Relaxed structures from a DFT study of interstitial H near the interface of pseudomorphic In0.5Ga0.5As on InP(001)

They can include metastable forms and reference structures, such as a clean host or a free molecule. Learned potentials proposed many of the starting structures, and made any amorphous part.

A periodic cell (As56Ga24HIn72P40, net moment 1 μB), relaxed in r2SCAN:
193
Lattice="11.8138 0 0 0 11.8138 0 0 0 35.5036" pbc="T T T"
As 4.373 1.571 0.766
As 10.28 1.572 0.766
As 1.532 4.337 0.766
As 7.439 4.337 0.766
As 4.373 7.478 0.766
As 10.28 7.478 0.766
As 1.532 10.244 0.766
As 7.439 10.244 0.766
In 0 0.001 2.201
In 5.907 0.001 2.203
Ga 2.953 2.955 2.238
Ga 8.86 2.955 2.238
In 0 5.908 2.203
In 5.907 5.908 2.201
Ga 2.953 8.862 2.239
Ga 8.86 8.862 2.238
As 1.602 1.46 3.682
As 7.509 1.462 3.683
As 4.304 4.45 3.682
As 10.21 4.45 3.683
As 1.601 7.368 3.683
As 7.508 7.367 3.682
As 4.303 10.356 3.683
As 10.212 10.357 3.681
In -0.001 2.955 5.131
In 5.907 2.957 5.132
In -0.001 8.864 5.132
In 5.905 8.861 5.13
Ga 2.953 0.002 5.16
Ga 8.862 0.003 5.157
Ga 2.954 5.909 5.158
Ga 8.859 5.91 5.16
As 4.318 1.481 6.609
As 10.225 1.48 6.61
As 1.588 4.431 6.607
As 7.494 4.433 6.611
As 4.317 7.386 6.61
As 10.223 7.389 6.609
As 1.587 10.339 6.611
As 7.497 10.337 6.604
In 0 0.004 8.086
In 5.91 0.001 8.076
Ga 2.953 2.957 8.064
Ga 8.86 2.958 8.066
In 0 5.911 8.078
In 5.906 5.91 8.086
Ga 2.953 8.863 8.066
Ga 8.858 8.866 8.066
As 1.597 1.49 9.538
As 7.503 1.485 9.533
As 4.307 4.426 9.539
As 10.218 4.43 9.534
As 1.593 7.394 9.537
As 7.501 7.399 9.539
As 4.316 10.332 9.532
As 10.213 10.335 9.539
Ga 2.963 0.005 10.985
Ga 8.859 0.008 10.996
In 5.902 2.948 11.005
In 0.001 2.963 11.01
Ga 2.949 5.91 10.994
Ga 8.862 5.915 10.989
In 5.903 8.865 11.018
In 11.806 8.86 11.009
As 7.497 4.443 12.446
As 1.599 10.352 12.444
As 4.317 1.463 12.472
As 10.227 1.472 12.464
As 1.587 4.452 12.473
As 4.314 7.367 12.469
As 10.22 7.372 12.473
As 7.495 10.358 12.47
In 0.026 0.008 13.934
Ga 2.953 2.959 13.909
Ga 8.864 2.975 13.894
In 5.909 5.891 13.947
Ga 2.938 8.858 13.896
Ga 8.856 8.869 13.913
In 5.911 0.004 13.97
In 11.81 5.913 13.971
As 1.593 1.522 15.399
As 7.497 1.549 15.385
As 4.301 4.406 15.401
As 10.203 4.413 15.407
As 1.591 7.424 15.409
As 7.485 7.407 15.384
As 4.268 10.327 15.383
As 10.242 10.332 15.366
Ga 2.936 0.017 16.836
Ga 8.913 0.082 16.766
Ga 2.936 5.902 16.833
Ga 8.847 5.924 16.84
In 5.893 2.966 16.916
In 11.809 2.967 16.905
In 5.801 8.807 16.852
In 11.795 8.873 16.912
H 8.57 9.23 17.252
As 7.658 10.211 18.11
As 4.393 1.341 18.326
As 10.273 1.399 18.338
As 1.558 4.509 18.334
As 7.448 4.534 18.332
As 10.278 7.276 18.346
As 1.54 10.438 18.328
As 4.327 7.267 18.352
In 11.812 -0.001 19.933
In 2.977 2.924 19.887
In 8.852 2.961 19.906
In 0.013 5.888 19.933
In 5.905 5.902 19.94
In 2.937 8.867 19.911
In 5.964 11.744 19.917
In 8.904 8.807 20.004
P 1.47 1.494 21.392
P 7.377 1.492 21.396
P 4.437 4.399 21.393
P 10.346 4.408 21.4
P 1.46 7.399 21.401
P 7.353 7.386 21.435
P 4.433 10.31 21.403
P 10.358 10.334 21.429
In 8.855 0.015 22.876
In 0.002 2.95 22.896
In 5.908 2.947 22.897
In 2.952 5.901 22.854
In 8.861 5.891 22.877
In 0.008 8.855 22.916
In 5.885 8.863 22.919
In 2.949 11.81 22.859
P 4.422 1.466 24.351
P 10.337 1.472 24.363
P 1.482 4.434 24.352
P 7.386 4.428 24.365
P 4.415 7.365 24.363
P 10.329 7.373 24.359
P 1.485 10.343 24.366
P 7.387 10.344 24.357
In 5.904 -0.001 25.834
In 2.953 2.95 25.831
In 8.861 2.95 25.841
In 0.001 5.902 25.833
In 5.906 5.903 25.838
In 2.951 8.855 25.841
In 8.857 8.859 25.836
In 11.813 11.811 25.839
P 1.476 1.475 27.308
P 7.38 1.472 27.31
P 4.429 4.426 27.309
P 10.339 4.429 27.31
P 1.472 7.379 27.311
P 7.38 7.382 27.31
P 4.432 10.335 27.309
P 10.335 10.335 27.31
In 0.001 2.951 28.785
In 5.906 2.951 28.785
In 2.953 5.903 28.787
In 8.86 5.906 28.787
In 5.906 8.859 28.787
In 11.811 8.858 28.786
In 2.953 11.812 28.786
In 8.858 11.811 28.788
P 4.424 1.483 30.26
P 10.331 1.483 30.258
P 1.482 4.42 30.261
P 7.388 4.42 30.258
P 4.423 7.39 30.259
P 10.33 7.39 30.261
P 1.481 10.327 30.258
P 7.388 10.327 30.261
In 5.906 -0.001 31.716
In 0 5.905 31.716
In 5.907 5.906 31.715
In 0 11.812 31.715
In 2.953 2.952 31.757
In 8.86 2.952 31.756
In 2.953 8.859 31.756
In 8.86 8.859 31.758
P 1.47 1.452 33.212
P 7.377 1.452 33.211
P 4.436 4.453 33.212
P 10.342 4.453 33.211
P 1.47 7.359 33.211
P 7.376 7.359 33.212
P 4.435 10.36 33.211
P 10.343 10.361 33.212
In 2.953 0 34.717
In 8.86 0 34.717
In 0 2.953 34.663
In 5.907 2.953 34.663
In 2.953 5.907 34.717
In 8.86 5.907 34.717
In 0 8.86 34.663
In 5.906 8.86 34.664

A periodic cell (As56Ga24HIn72P40, net moment 1 μB), relaxed in r2SCAN:
193
Lattice="11.8138 0 0 0 11.8138 0 0 0 35.5036" pbc="T T T"
As 4.367 1.568 0.762
As 10.273 1.569 0.763
As 1.524 4.335 0.762
As 7.432 4.335 0.763
As 4.367 7.475 0.763
As 10.273 7.475 0.763
As 1.525 10.242 0.764
As 7.43 10.242 0.761
Ga 2.944 2.951 2.232
Ga 8.852 2.952 2.234
In 5.898 5.905 2.199
In 11.805 5.904 2.198
Ga 2.945 8.858 2.234
Ga 8.85 8.858 2.231
In 5.898 11.811 2.199
In 11.805 11.812 2.198
As 1.592 1.459 3.678
As 7.499 1.458 3.678
As 4.293 4.445 3.676
As 10.201 4.447 3.68
As 1.592 7.364 3.678
As 7.499 7.366 3.679
As 4.294 10.353 3.68
As 10.197 10.355 3.674
In 5.894 2.951 5.123
In 11.803 2.952 5.128
In 5.895 8.858 5.127
In 11.797 8.86 5.117
Ga 2.941 0 5.152
Ga 2.943 5.903 5.15
Ga 8.849 5.906 5.152
Ga 8.848 11.812 5.151
As 4.306 1.477 6.603
As 10.211 1.476 6.603
As 1.578 4.428 6.605
As 7.48 4.429 6.601
As 4.304 7.38 6.602
As 10.213 7.386 6.601
As 1.566 10.337 6.595
As 7.482 10.337 6.604
Ga 2.929 8.859 8.043
In 5.894 0.001 8.075
In 11.802 0.003 8.075
Ga 2.944 2.954 8.06
Ga 8.846 2.955 8.052
In 5.894 5.905 8.075
In 11.804 5.911 8.071
Ga 8.848 8.86 8.056
As 1.581 1.488 9.535
As 7.489 1.49 9.531
As 4.296 4.425 9.539
As 10.202 4.429 9.522
As 1.585 7.391 9.536
As 7.49 7.392 9.531
As 4.276 10.331 9.512
As 10.204 10.331 9.533
Ga 2.942 0.003 10.981
Ga 8.848 0.006 10.977
In 5.895 2.957 11.009
In 11.802 2.972 10.992
Ga 2.939 5.908 10.994
Ga 8.849 5.906 10.979
In 5.861 8.854 10.968
In 11.801 8.863 11.001
As 7.427 10.367 12.416
As 4.3 1.463 12.461
As 10.214 1.478 12.451
As 1.571 4.452 12.474
As 7.488 4.451 12.463
As 4.311 7.365 12.471
As 10.212 7.37 12.461
As 1.587 10.341 12.466
Ga 8.753 8.837 13.805
In 0.043 0.057 13.918
Ga 2.947 2.956 13.897
Ga 8.855 2.965 13.896
Ga 2.972 8.873 13.906
In 5.887 0.014 13.963
In 5.905 5.905 13.968
In 11.791 5.908 13.975
As 9.97 10.512 15.184
As 1.611 1.516 15.421
As 7.471 1.549 15.391
As 4.318 4.375 15.394
As 10.212 4.387 15.409
As 1.661 7.363 15.387
As 7.506 7.419 15.405
As 4.315 10.304 15.412
H 10.796 9.538 16.082
Ga 2.985 0.01 16.837
Ga 2.999 5.871 16.833
Ga 8.872 5.903 16.827
Ga 8.778 0.083 16.862
In 0.009 2.962 16.921
In 5.906 2.976 16.923
In 5.909 8.857 16.919
In 0.315 8.61 17.203
As 4.382 1.381 18.347
As 10.279 1.376 18.333
As 1.556 4.533 18.341
As 7.466 4.541 18.343
As 4.373 7.278 18.343
As 7.452 10.435 18.339
As 10.265 7.238 18.392
As 1.623 10.478 18.415
In 2.962 2.953 19.903
In 8.873 2.956 19.902
In 8.875 8.877 19.914
In 5.92 0.002 19.959
In 11.803 0.004 19.971
In 0.018 5.868 19.99
In 5.921 5.91 19.955
In 3.018 8.857 19.951
P 1.477 1.502 21.406
P 7.39 1.504 21.404
P 4.447 4.408 21.402
P 10.348 4.386 21.43
P 1.486 7.405 21.408
P 7.391 7.411 21.405
P 4.475 10.325 21.442
P 10.352 10.315 21.421
In 2.961 0.006 22.873
In 8.866 0.007 22.876
In 0.013 2.943 22.925
In 5.916 2.956 22.906
In 2.967 5.905 22.872
In 8.868 5.909 22.87
In 0.016 8.855 22.915
In 5.936 8.858 22.929
P 4.433 1.474 24.362
P 10.34 1.464 24.372
P 1.494 4.438 24.364
P 7.395 4.44 24.36
P 4.436 7.375 24.363
P 10.34 7.375 24.362
P 1.492 10.346 24.363
P 7.408 10.349 24.375
In 5.912 0.002 25.842
In 2.962 2.954 25.844
In 8.865 2.955 25.84
In 0.008 5.905 25.841
In 5.913 5.904 25.844
In 2.962 8.859 25.84
In 8.874 8.859 25.847
In 0.007 11.807 25.847
P 1.481 1.476 27.312
P 7.386 1.478 27.313
P 4.437 4.43 27.316
P 10.343 4.431 27.311
P 1.481 7.383 27.311
P 7.388 7.383 27.312
P 4.436 10.337 27.311
P 10.346 10.335 27.321
In 2.957 -0.001 28.79
In 8.862 0 28.791
In 0.003 2.952 28.788
In 5.91 2.952 28.791
In 2.956 5.907 28.791
In 8.864 5.906 28.79
In 0.007 8.857 28.793
In 5.91 8.859 28.788
P 4.426 1.484 30.261
P 10.332 1.485 30.26
P 1.483 4.422 30.26
P 7.391 4.423 30.261
P 4.426 7.392 30.26
P 10.333 7.39 30.261
P 1.485 10.329 30.262
P 7.39 10.329 30.26
In 5.905 5.905 31.716
In 11.812 5.904 31.717
In 5.905 11.811 31.717
In 11.812 11.812 31.716
In 2.952 2.952 31.757
In 8.859 2.952 31.758
In 2.953 8.858 31.758
In 8.859 8.858 31.757
P 1.467 1.452 33.21
P 7.374 1.452 33.21
P 4.433 4.453 33.21
P 10.339 4.452 33.211
P 1.468 7.359 33.21
P 7.374 7.359 33.21
P 4.432 10.359 33.211
P 10.339 10.36 33.21
In 5.901 2.951 34.662
In 11.808 2.95 34.661
In 2.948 5.904 34.715
In 8.855 5.904 34.715
In 5.901 8.857 34.661
In 11.808 8.857 34.662
In 2.948 11.811 34.715
In 8.855 11.811 34.715

A periodic cell (As56Ga24HIn72P40, net moment 1 μB), relaxed in r2SCAN:
193
Lattice="11.8138 0 0 0 11.8138 0 0 0 35.5036" pbc="T T T"
As 4.376 1.564 0.761
As 10.284 1.565 0.763
As 1.534 4.33 0.763
As 7.442 4.33 0.762
As 4.377 7.472 0.763
As 10.284 7.469 0.76
As 1.537 10.237 0.761
As 7.442 10.237 0.763
Ga 2.956 2.945 2.232
Ga 8.863 2.946 2.234
In 0.001 5.899 2.199
In 5.911 5.9 2.197
Ga 8.864 8.849 2.231
Ga 2.956 8.854 2.235
In 0.006 11.807 2.196
In 5.909 11.806 2.198
As 1.609 1.448 3.678
As 7.514 1.448 3.676
As 4.31 4.437 3.672
As 10.216 4.437 3.679
As 1.606 7.356 3.676
As 7.516 7.354 3.678
As 4.31 10.345 3.679
As 10.222 10.338 3.669
In 0.005 2.94 5.126
In 5.91 2.943 5.123
Ga 2.958 5.894 5.146
In 0.006 8.848 5.128
In 5.914 8.848 5.125
Ga 8.871 11.794 5.138
Ga 8.865 5.894 5.156
Ga 2.959 11.803 5.157
As 10.235 1.447 6.591
As 4.326 1.467 6.606
As 1.599 4.416 6.598
As 7.5 4.412 6.604
As 4.325 7.366 6.595
As 10.234 7.37 6.606
As 1.597 10.321 6.606
As 7.514 10.321 6.594
Ga 8.867 2.915 8.039
Ga 2.959 2.943 8.061
In 0.012 5.889 8.074
In 5.909 5.892 8.075
Ga 2.966 8.841 8.053
Ga 8.869 8.845 8.06
In 0.01 11.798 8.081
In 5.932 11.802 8.062
As 1.608 1.471 9.533
As 7.511 1.469 9.538
As 4.319 4.406 9.537
As 10.233 4.368 9.497
As 1.61 7.373 9.528
As 7.509 7.373 9.525
As 4.347 10.307 9.504
As 10.225 10.315 9.539
Ga 8.866 5.839 10.928
Ga 3.002 11.797 10.948
In 0.004 2.93 11.015
In 5.912 2.936 11.018
Ga 2.963 5.891 10.992
In 0.014 8.842 11.004
In 5.921 8.847 11.008
Ga 8.867 11.797 10.995
As 10.241 7.268 12.38
As 1.652 10.339 12.407
As 4.33 1.436 12.469
As 10.215 1.453 12.485
As 1.596 4.426 12.465
As 7.501 4.439 12.46
As 4.332 7.355 12.464
As 7.508 10.337 12.479
Ga 8.865 8.728 13.786
In 0.091 0.011 13.88
Ga 2.96 2.936 13.904
Ga 8.858 2.969 13.921
Ga 2.971 8.855 13.896
In 0.012 5.894 13.964
In 5.915 5.898 13.972
In 5.918 11.804 13.99
As 10.536 9.952 15.068
As 1.594 1.512 15.415
As 7.453 1.579 15.415
As 4.3 4.395 15.397
As 10.21 4.41 15.412
As 1.648 7.377 15.389
As 7.513 7.422 15.401
As 4.298 10.306 15.411
H 9.565 10.97 16.014
Ga 2.948 0.007 16.845
Ga 2.977 5.897 16.831
Ga 8.851 5.914 16.843
In 5.868 2.991 16.933
In 11.807 2.973 16.921
In 0.083 8.767 16.941
In 5.912 8.882 16.914
Ga 8.696 0.223 17.041
As 4.344 1.389 18.347
As 1.538 4.555 18.334
As 7.433 4.555 18.346
As 4.36 7.303 18.33
As 10.246 7.3 18.345
As 1.518 10.459 18.334
As 10.266 1.473 18.424
As 7.388 10.466 18.401
In 2.933 2.972 19.902
In 11.799 5.924 19.95
In 2.941 8.881 19.893
In 8.846 8.891 19.914
In 5.848 0.018 19.999
In 11.795 0.015 19.967
In 8.841 3.03 19.961
In 5.892 5.936 19.952
P 1.456 1.518 21.41
P 7.356 1.524 21.412
P 4.425 4.425 21.399
P 10.339 4.461 21.445
P 1.46 7.425 21.397
P 7.364 7.429 21.41
P 4.391 10.324 21.436
P 10.331 10.331 21.417
In 2.923 0.021 22.887
In 8.841 0.023 22.868
In 5.889 2.976 22.913
In 11.802 2.972 22.914
In 2.942 5.923 22.86
In 8.844 5.948 22.89
In 5.89 8.877 22.912
In 11.807 8.873 22.908
P 4.41 1.487 24.365
P 10.318 1.485 24.362
P 1.476 4.455 24.361
P 7.376 4.457 24.364
P 4.411 7.387 24.361
P 10.324 7.404 24.376
P 1.462 10.357 24.373
P 7.376 10.362 24.361
In 5.894 0.015 25.839
In 11.794 0.014 25.845
In 2.942 2.97 25.842
In 8.847 2.969 25.838
In 5.892 5.921 25.842
In 11.805 5.92 25.84
In 2.942 8.872 25.839
In 8.848 8.884 25.845
P 1.465 1.488 27.311
P 7.373 1.488 27.311
P 4.423 4.441 27.316
P 10.33 4.441 27.31
P 1.468 7.393 27.314
P 7.373 7.396 27.311
P 4.423 10.347 27.31
P 10.326 10.352 27.321
In 2.944 0.009 28.787
In 8.848 0.013 28.793
In 5.899 2.962 28.788
In 11.805 2.963 28.787
In 2.945 5.916 28.791
In 8.852 5.917 28.787
In 5.898 8.87 28.787
In 11.805 8.869 28.788
P 4.419 1.49 30.259
P 10.326 1.492 30.262
P 1.477 4.427 30.261
P 7.385 4.428 30.259
P 4.42 7.398 30.261
P 10.326 7.397 30.26
P 1.478 10.335 30.26
P 7.383 10.335 30.261
In 5.901 0.004 31.716
In 11.808 0.004 31.715
In 5.902 5.911 31.715
In 11.808 5.911 31.715
In 2.948 2.957 31.756
In 8.855 2.958 31.757
In 2.948 8.864 31.756
In 8.855 8.864 31.757
P 1.469 1.453 33.21
P 7.376 1.453 33.21
P 4.434 4.454 33.21
P 10.341 4.454 33.21
P 1.469 7.36 33.209
P 7.375 7.36 33.21
P 4.434 10.361 33.21
P 10.341 10.361 33.21
In 5.905 2.952 34.661
In 11.812 2.952 34.661
In 2.951 5.906 34.715
In 8.858 5.904 34.713
In 5.905 8.859 34.661
In 11.812 8.859 34.66
In 2.952 11.812 34.713
In 8.858 11.812 34.715

A periodic cell (As56Ga24HIn72P40, charge +1), relaxed in r2SCAN:
193
Lattice="11.8138 0 0 0 11.8138 0 0 0 35.5036" pbc="T T T"
As 4.373 1.568 0.759
As 10.281 1.569 0.76
As 1.532 4.334 0.76
As 7.439 4.334 0.759
As 4.374 7.475 0.76
As 10.28 7.475 0.759
As 1.532 10.241 0.759
As 7.439 10.241 0.76
In 0.001 -0.001 2.194
In 5.907 -0.001 2.194
Ga 2.954 2.952 2.23
Ga 8.86 2.953 2.23
In 0 5.906 2.194
In 5.907 5.906 2.194
Ga 2.953 8.86 2.23
Ga 8.861 8.86 2.23
As 1.602 1.459 3.674
As 7.508 1.46 3.673
As 4.304 4.449 3.674
As 10.21 4.449 3.674
As 1.601 7.367 3.674
As 7.508 7.366 3.674
As 4.303 10.356 3.673
As 10.21 10.356 3.674
Ga 2.953 0.002 5.148
Ga 8.86 0.004 5.145
In -0.001 2.955 5.117
In 5.907 2.955 5.119
Ga 2.953 5.909 5.146
Ga 8.86 5.909 5.148
In 0 8.863 5.118
In 5.905 8.862 5.117
As 4.317 1.482 6.599
As 10.223 1.483 6.598
As 1.587 4.432 6.596
As 7.493 4.432 6.599
As 4.316 7.389 6.598
As 10.223 7.39 6.599
As 1.587 10.338 6.599
As 7.492 10.342 6.594
Ga 2.952 2.959 8.047
Ga 8.857 8.87 8.044
In 5.907 0.004 8.066
In 11.812 0.006 8.064
Ga 8.86 2.96 8.05
In 0 5.912 8.064
In 5.904 5.912 8.065
Ga 2.951 8.864 8.051
As 1.594 1.491 9.522
As 7.503 1.489 9.525
As 4.306 4.43 9.524
As 10.216 4.432 9.524
As 1.595 7.394 9.527
As 7.498 7.405 9.518
As 4.308 10.336 9.525
As 10.212 10.338 9.522
Ga 2.95 0.008 10.969
Ga 8.862 0.01 10.975
In 0.002 2.963 10.989
In 5.903 2.959 10.986
Ga 2.95 5.911 10.977
Ga 8.859 5.928 10.961
In 5.9 8.865 10.993
In 11.807 8.866 10.985
As 4.31 1.472 12.448
As 7.491 4.472 12.429
As 1.581 10.359 12.442
As 7.494 10.358 12.45
As 10.228 1.474 12.453
As 1.585 4.452 12.459
As 4.312 7.374 12.458
As 10.224 7.376 12.453
Ga 8.866 2.999 13.846
In 0.009 0.012 13.938
In 5.9 0.006 13.926
Ga 2.95 2.96 13.885
In 5.902 5.906 13.941
In 11.812 5.917 13.947
Ga 2.932 8.865 13.873
Ga 8.86 8.87 13.874
As 7.486 1.58 15.319
As 1.607 1.513 15.391
As 4.296 4.407 15.388
As 10.214 4.407 15.388
As 1.588 7.429 15.394
As 7.522 7.408 15.378
As 4.285 10.314 15.361
As 10.209 10.319 15.376
Ga 8.888 0.122 16.689
Ga 2.958 0.003 16.814
Ga 2.943 5.912 16.812
Ga 8.839 5.886 16.818
In 5.846 8.803 16.814
In 0.001 2.955 16.884
In 5.893 2.964 16.887
In 0.003 8.896 16.893
As 7.285 10.636 18.082
As 4.385 1.357 18.32
As 10.269 1.375 18.304
As 1.56 4.511 18.311
As 7.453 4.512 18.32
As 4.359 7.271 18.323
As 10.301 7.254 18.303
As 1.564 10.434 18.318
H 8.395 9.762 18.661
In 2.959 2.928 19.88
In 8.873 2.946 19.881
In 0.039 5.868 19.937
In 5.891 5.863 19.911
In 2.955 8.848 19.886
In 0.011 11.806 19.9
In 5.891 0.022 20.007
In 9.111 8.535 20.219
P 1.464 1.481 21.379
P 7.403 1.499 21.404
P 4.433 4.385 21.388
P 10.35 4.396 21.388
P 1.477 7.397 21.391
P 4.439 10.289 21.4
P 10.38 10.331 21.43
P 7.319 7.326 21.46
In 0.007 2.939 22.895
In 5.904 2.94 22.903
In 8.868 5.841 22.91
In 2.956 5.89 22.857
In 0.041 8.844 22.937
In 5.893 8.864 22.944
In 2.951 11.806 22.855
In 8.852 11.809 22.895
P 4.424 1.454 24.346
P 1.485 4.424 24.345
P 10.335 7.361 24.35
P 10.344 1.459 24.355
P 7.381 4.4 24.378
P 4.419 7.353 24.359
P 1.503 10.341 24.367
P 7.394 10.332 24.369
In 2.955 2.942 25.834
In 0.007 5.89 25.837
In 5.907 5.893 25.849
In 8.87 8.841 25.847
In 0.006 11.804 25.846
In 5.902 11.807 25.845
In 8.869 2.927 25.854
In 2.961 8.843 25.852
P 1.481 1.468 27.306
P 7.382 1.459 27.312
P 4.43 4.415 27.306
P 10.343 4.418 27.306
P 1.475 7.369 27.307
P 7.385 7.37 27.307
P 4.436 10.325 27.31
P 10.344 10.325 27.306
In 0.005 2.943 28.79
In 5.908 2.943 28.791
In 2.955 5.894 28.791
In 8.865 5.894 28.791
In 0.004 8.848 28.791
In 5.912 8.85 28.792
In 2.956 11.804 28.791
In 8.864 11.798 28.794
P 4.426 1.475 30.257
P 10.334 1.476 30.254
P 1.484 4.413 30.258
P 7.391 4.412 30.255
P 4.426 7.382 30.254
P 10.333 7.382 30.256
P 1.484 10.32 30.255
P 7.392 10.318 30.259
In 0.002 5.899 31.716
In 5.909 5.899 31.715
In 0.002 11.806 31.715
In 5.909 11.806 31.716
In 2.956 2.945 31.758
In 8.863 2.945 31.756
In 2.956 8.852 31.757
In 8.864 8.851 31.76
P 1.471 1.446 33.206
P 7.379 1.447 33.206
P 4.437 4.448 33.206
P 10.344 4.447 33.206
P 1.472 7.354 33.206
P 7.378 7.353 33.207
P 4.437 10.354 33.206
P 10.345 10.355 33.207
In 0.002 2.949 34.659
In 5.909 2.949 34.659
In 2.955 5.902 34.714
In 8.862 5.902 34.714
In 0.002 8.855 34.659
In 5.908 8.855 34.66
In 2.955 11.809 34.713
In 8.862 11.809 34.714

A periodic cell (As56Ga24HIn72P40, charge -1), relaxed in r2SCAN:
193
Lattice="11.8138 0 0 0 11.8138 0 0 0 35.5036" pbc="T T T"
As 4.371 1.573 0.767
As 10.278 1.574 0.767
As 1.529 4.34 0.767
As 7.437 4.339 0.768
As 4.371 7.481 0.767
As 10.278 7.48 0.767
As 1.53 10.246 0.767
As 7.436 10.247 0.767
In 5.904 0.003 2.206
In 11.812 0.003 2.203
Ga 2.951 2.955 2.24
Ga 8.858 2.956 2.241
In 5.904 5.909 2.204
In 11.811 5.909 2.206
Ga 2.951 8.863 2.241
Ga 8.858 8.862 2.239
As 1.602 1.459 3.683
As 7.509 1.46 3.685
As 4.304 4.447 3.682
As 10.211 4.447 3.685
As 1.602 7.367 3.685
As 7.509 7.365 3.682
As 4.304 10.354 3.685
As 10.213 10.354 3.681
In 0 2.951 5.136
In 5.907 2.955 5.137
In 0 8.862 5.138
In 5.907 8.857 5.135
Ga 2.953 0 5.163
Ga 2.955 5.906 5.162
Ga 8.86 5.907 5.163
Ga 8.864 11.812 5.16
As 4.32 1.475 6.611
As 10.229 1.471 6.611
As 1.592 4.427 6.608
As 7.497 4.429 6.613
As 4.322 7.379 6.611
As 10.226 7.383 6.61
As 1.591 10.336 6.614
As 7.502 10.33 6.604
Ga 8.864 2.948 8.068
Ga 2.955 2.952 8.072
In 0.004 5.905 8.083
In 5.91 5.904 8.096
Ga 2.959 8.857 8.07
Ga 8.863 8.857 8.074
In 0.004 11.811 8.097
In 5.915 11.807 8.078
As 1.604 1.483 9.543
As 7.507 1.474 9.532
As 4.312 4.416 9.543
As 10.225 4.416 9.529
As 1.601 7.387 9.534
As 7.507 7.39 9.544
As 4.327 10.322 9.532
As 10.219 10.323 9.544
In 5.904 2.93 11.014
In 0.005 2.957 11.02
Ga 2.954 5.905 11.002
Ga 8.87 5.896 10.992
In 0.004 8.849 11.019
In 5.912 8.857 11.03
Ga 2.977 11.81 10.991
Ga 8.861 11.811 11.004
As 7.505 4.42 12.442
As 1.618 10.342 12.441
As 4.325 1.449 12.486
As 10.23 1.462 12.463
As 1.595 4.443 12.476
As 4.322 7.357 12.473
As 10.232 7.351 12.464
As 7.504 10.349 12.478
In 0.04 -0.001 13.928
Ga 2.958 2.953 13.927
Ga 8.862 2.95 13.908
In 5.92 5.871 13.947
Ga 8.874 8.848 13.918
Ga 2.957 8.856 13.912
In 0.003 5.901 13.983
In 5.921 11.803 13.996
As 10.272 10.314 15.345
As 1.59 1.516 15.403
As 7.499 1.536 15.414
As 4.312 4.397 15.41
As 10.208 4.391 15.405
As 1.607 7.414 15.408
As 7.493 7.384 15.37
As 4.272 10.326 15.411
Ga 8.937 0.052 16.773
Ga 2.943 5.896 16.844
Ga 8.845 5.905 16.835
Ga 2.948 0.048 16.867
In 11.805 2.956 16.925
In 5.811 8.78 16.86
In 11.812 8.868 16.91
In 5.865 2.934 16.954
H 8.725 9.072 17.045
As 7.813 10.036 17.978
As 1.561 4.505 18.34
As 7.442 4.525 18.334
As 10.291 7.258 18.313
As 1.539 10.443 18.334
As 4.404 1.308 18.387
As 10.248 1.408 18.357
As 4.309 7.28 18.37
In 6.169 11.593 19.764
In 11.801 0.003 19.934
In 2.984 2.914 19.883
In 8.823 2.961 19.949
In 0.013 5.892 19.922
In 5.902 5.909 19.938
In 2.949 8.905 19.949
In 8.921 8.786 19.989
P 1.454 1.506 21.397
P 7.32 1.504 21.401
P 4.423 4.416 21.398
P 10.338 4.431 21.405
P 1.444 7.417 21.4
P 7.34 7.406 21.435
P 10.332 10.347 21.432
P 4.451 10.381 21.383
In 2.94 5.922 22.848
In 2.945 11.812 22.845
In 8.82 0.054 22.856
In 5.906 2.971 22.898
In 11.8 2.963 22.893
In 8.844 5.911 22.875
In 5.851 8.901 22.892
In 11.806 8.878 22.912
P 4.407 1.485 24.352
P 10.32 1.485 24.366
P 1.472 4.449 24.353
P 7.372 4.458 24.382
P 4.406 7.387 24.361
P 10.317 7.391 24.363
P 1.467 10.362 24.373
P 7.374 10.358 24.352
In 5.891 0.015 25.819
In 11.795 0.012 25.836
In 2.943 2.964 25.825
In 8.848 2.968 25.835
In 5.894 5.932 25.838
In 11.803 5.917 25.826
In 2.937 8.872 25.832
In 8.842 8.879 25.827
P 1.463 1.49 27.311
P 7.368 1.486 27.31
P 4.419 4.443 27.311
P 10.329 4.444 27.314
P 1.462 7.392 27.313
P 7.371 7.404 27.319
P 10.321 10.349 27.316
P 4.421 10.35 27.309
In 2.942 0.012 28.78
In 8.844 0.012 28.785
In 5.894 2.965 28.779
In 11.804 2.965 28.783
In 2.941 5.916 28.784
In 8.85 5.921 28.782
In 5.894 8.879 28.785
In 11.8 8.871 28.781
P 4.415 1.494 30.261
P 10.321 1.495 30.261
P 1.473 4.431 30.265
P 7.38 4.431 30.259
P 4.414 7.402 30.261
P 10.322 7.401 30.264
P 1.473 10.338 30.259
P 7.378 10.341 30.268
In 5.896 0.012 31.716
In 11.805 0.009 31.712
In 5.898 5.916 31.712
In 11.805 5.916 31.715
In 2.945 2.962 31.755
In 8.851 2.963 31.754
In 2.944 8.87 31.754
In 8.851 8.869 31.756
P 1.464 1.459 33.213
P 7.371 1.461 33.214
P 4.43 4.461 33.213
P 10.336 4.46 33.213
P 1.464 7.367 33.214
P 7.37 7.366 33.214
P 4.428 10.367 33.214
P 10.337 10.368 33.214
In 2.947 0.006 34.717
In 8.854 0.006 34.717
In 5.901 2.96 34.664
In 11.808 2.96 34.663
In 2.947 5.913 34.717
In 8.854 5.912 34.717
In 5.9 8.867 34.663
In 11.808 8.867 34.664
